r2SCAN predicts that tetragonal LiYS2 (lithium yttrium sulfide) (space group I-42d, no. 122) has a calculated band gap of 3.32 eV.

PET-OMat-S (machine-learned potential) gives LaZnPO (space group R-3m) (remark: without LO-TO splitting) a highest zone-center phonon frequency of 399 cm⁻¹.